Simulation summary

We ran HSE06 ΔSCF on r2SCAN+rVV10 geometries on a C atom (in C6H16HfN2; bonded to 3 H and C; one of 2 alike) of the adsorbed product of the step O-Hf(NEtMe)3* + H → O-Hf(NEtMe)2* + HNEtMe (earlier: Hf(NEtMe)4 binds at O-H and loses NEtMe as HNEtMe) on (101) surface of α-cristobalite SiO2 with a single-silanol density of 4.9 nm⁻² (coverage 0.61 per nm²) (remark: its lab check passed, but had no case like this; the product may have lower forms) and found that its C 1s binding energy (referenced to the vacuum level of the adsorbate-free surface, calibrated to one measured line) is 290.09 eV.